DFT results

According to DFT-PBEsol, the band of the scissor of NH2 bonded to Si (2 modes per cell) at the reacting site after the step N-H* + Mo(NtBu)2(NMe2)2 → N-Mo(NtBu)2(NMe2)* + HNMe2 on β-Si3N4(0001) with 6.0 NH2 and 6.0 NH per nm² (1.5 nm² cell) (remark: not checked against measurements; the product may have lower forms; rough, from few k-points) has an in-plane infrared intensity Ix + Iy per cell of 8.6 km/mol.